DFT results

crystal & symmetry & system & theory & computed band gap [eV] \\
\hline
Ag5Se & P-62m & - & r2SCAN & 0.0 \\
Pt3Mg5 & No. 140 & (101) facet, 4.7 Å thick film & HSE06 & 0.0 \\
LiCsI2 & No. 71 & (100) facet, 11.7 Å thick film & PBEsol & 3.6 \\
IrTi2Si2 & No. 127 & - & HSE06 & 0.0 \\
Ti2ZrHfAs2 & No. 63 & - & r2SCAN & 0.0 \\
ZnCd2SeTe2 & No. 36 & - & PBEsol & 0.8 \\
Ir4Bi3AsS4 & R3 & - & GW (G₀W₀@r²SCAN) & 1.4 \\
ZrMoSe4 & Cm & sheet, 2 layers & HSE06+D3(BJ) & 0.7 \\